DFT results

Calculations on a neutral Ti vacancy (V(Ti)) in tetragonal Mg2TiRh4In (P4/mmm) (32-atom cell, from the pure elements) with r2SCAN+D3(BJ) yield a formation energy of 5.02 eV. With B3PW91, we obtain for a Ga-on-As substitution (Ga(As)) in hexagonal Ca3AsP2 (P-62m) (1 in 6) a theoretical widest gap near the Fermi level of 0.934 eV, a theoretical gap between filled and empty levels of 0.934 eV, a net spin moment of the cell of 2 μB and a largest spin moment on one atom of 0.330 μB. Calculations on the (11-20) surface of rhombohedral HfTiNi2 (R-3m) (8.3 Å film) with HSEsol yield a density of states within about 0.2 eV of the Fermi level of 0.468 states/eV per atom. With HSE06, we obtain for an As-on-Se substitution (As(Se)) in tetragonal MgSe (P42/mnm) (1 in 16) a lattice constant a of 7.179 Å, a lattice constant c of 4.290 Å, a mean distance from the doped site to its 4 nearest neighbours of 2.648 Å and a change in volume per atom of 0.345 %. With PBEsol, we obtain for a neutral H interstitial (H(i)) in hexagonal Y7Pt3 (P63mc) (40-atom cell) (remark: doubtful: the cells may differ in a second way, such as a distortion that only some of them made, so their differences needn't come from the stated change) a density of states within about 0.4 eV of the Fermi level of 1.197 states/eV per atom. With r2SCAN+SOC, we obtain for the (110) surface of Au4Ag3 (Immm) (11.7 Å film) a density of states within about 0.2 eV of the Fermi level of 0.289 states/eV per atom. With r2SCAN, we obtain for the (110) surface of In2MnZr2Se6 (C2/m) (10.9 Å film) a surface energy of 0.45 J/m2. Calculations on a neutral Sc vacancy (V(Sc)) (15-fold site) in orthorhombic Sc3PdO (Cmcm) (30-atom cell) with PBEsol yield a density of states within about 0.4 eV of the Fermi level of 0.811 states/eV per atom. With r2SCAN, we obtain for an Al-on-Mn substitution (Al(Mn)) in β-MnO2 (P42/mnm) (1 in 8) a lattice constant a of 4.377 Å, a lattice constant c of 2.854 Å, a mean distance from the doped site to its 6 nearest neighbours of 1.881 Å and a change in volume per atom of -0.547 %. With PBEsol, we obtain for the (001) surface of tetragonal V4W3 (I4/mmm) (10.6 Å film) a surface energy of 4.09 J/m2. Calculations on the (100) surface of tetragonal SrAg2SbAs (P4/nmm) (4.6 Å film) with PBEsol (remark: doubtful) yield a density of states within about 0.2 eV of the Fermi level of 0.516 states/eV per atom. Calculations on the (010) surface of monoclinic FrSeO2F (P21/m) (16.5 Å film) with rev-vdW-DF2 yield an ionization potential of 6.56 eV. Calculations on monoclinic HfZr2N3 (P21/m) with r2SCAN yield a volume of 11.9 Å³/atom. Calculations on monoclinic Ti3Nb3C2As2 (Cm) with r2SCAN yield a density of 6.968 g/cm³, a mean distance to the nearest neighbour of 2.255 Å, a lattice constant a of 10.37 Å, a lattice constant b of 3.330 Å, a lattice constant c of 8.227 Å and a β of the conventional cell of 90.03 °. With HSE06, we obtain for a neutral H interstitial (H(i)) in monoclinic Ba2HgAsBi (Cc) (30-atom cell, from the pure elements) (remark: doubtful: it includes the strain energy of another functional's geometry) a formation energy of 0.90 eV. With GAM, we obtain for a F-on-C substitution (F(C)) in rock salt HfC (Fm-3m) (1 in 16) a density of states within about 0.4 eV of the Fermi level of 0.203 states/eV per atom. With HSE06, we obtain for a neutral Cu vacancy (V(Cu)) in cubic Ir7Cu (Fm-3m) (32-atom cell) a density of states within about 0.4 eV of the Fermi level of 0.843 states/eV per atom. With OFR2, we obtain for a neutral P vacancy (V(P)) (5-fold site) in tetragonal Ca2Pt2Pd2P3 (I-4m2) (36-atom cell) a density of states within about 0.4 eV of the Fermi level of 0.408 states/eV per atom. With HSE06, we obtain for a Sn-on-Sb substitution (Sn(Sb)) in orthorhombic In3GaAs2Sb2 (Pmm2) (1 in 8) a theoretical gap between filled and empty levels of 0.000 eV. Calculations on a neutral Au vacancy (V(Au)) (site 1 of 4) in tetragonal CaAu4Al8Si (P4mm) (28-atom cell) with r2SCAN+rVV10 yield a density of states within about 0.4 eV of the Fermi level of 0.285 states/eV per atom. With r2SCAN, we obtain for monoclinic SiC (C2) a density of states within about 0.4 eV of the Fermi level of 0.194 states/eV per atom. Calculations on a neutral Si vacancy (V(Si)) in tetragonal LaPd2Al4Si (P4/nmm) (32-atom cell) with HISS yield a density of states within about 0.4 eV of the Fermi level of 0.293 states/eV per atom. Calculations on a F-on-O substitution (F(O)) (site 3 of 3) in monoclinic KFeTi2O6 (C2/c) (1 in 24) with HSE06 (remark: not the ground state) yield a substitution energy of -0.90 eV. With r2SCAN+SOC, we obtain for the (11-20) surface of NiAs-type CoSb (P63/mmc) (3.8 Å film) a density of states within about 0.4 eV of the Fermi level of 0.822 states/eV per atom, a largest spin moment on one atom of 0.968 μB and a largest orbital moment on one atom, in size of 0.070 μB. Calculations on the (100) surface of orthorhombic BaNb2O6 (Pbam) (12.1 Å film) with r2SCAN+D3(BJ)-ATM yield an electron affinity of 3.43 eV. Calculations on rhombohedral BaBiSbB2O7 (R3) with r2SCAN (remark: doubtful: the cell and its end members may not have kept one structure) yield an energy of mixing from BaSb2B2O7 and BaBi2B2O7 in the R32 structure of 0.939 meV/atom. With PBEsol+DMFT, we obtain for triclinic Fe3Pd2Ni2 (P-1) a largest lasting moment of a d shell in the paramagnet of 2.462 μB and a largest instantaneous moment of a d shell of 2.722 μB. With r2SCAN+D3(BJ), we obtain for a Se-on-Cl substitution (Se(Cl)) (2-fold site) in triclinic H4CdCN2OCl2 (P-1) (1 in 8) a lattice constant a of 3.828 Å, a lattice constant b of 7.871 Å, a lattice constant c of 9.566 Å, a mean distance from the doped site to its nearest neighbour of 2.470 Å and a change in volume per atom of -0.463 %. With PET-OMat-S (machine-learned potential), we obtain for monoclinic Cs6AlSb3 (P21/m) a formation energy of -0.43 eV/atom. Calculations on a neutral Bi interstitial (Bi(i)) in cubic MgInBi (F-43m) (24-atom cell) with r2SCAN yield a largest shift of a host atom of 2.930 Å. Calculations on a sheet of ScInS3 with HSE12s yield an electron affinity of 4.06 eV. With r2SCAN+D3(BJ)-ATM, we obtain for hexagonal Ca3Mg3In2Ga (P-62m) (remark: doubtful) a density of states within about 0.2 eV of the Fermi level of 0.484 states/eV per atom.